[HISS] an O vacancy with added 2 H near the interface of orthorhombic HfO2(100) on amorphous SiO2, 0.7 Å into the orthorhombic HfO2 from interface 1 (remark: one site in one model; shallow levels aren't counted; the passivant doesn't stay bonded at the defect; a charge that is stable in HSE06 wasn't tried in r2SCAN; its depth differs with its charge): most stable charge state for EF at the valence band maximum of orthorhombic HfO2 = 4 e, favored charge state at EF = EC of orthorhombic HfO2 = -1 e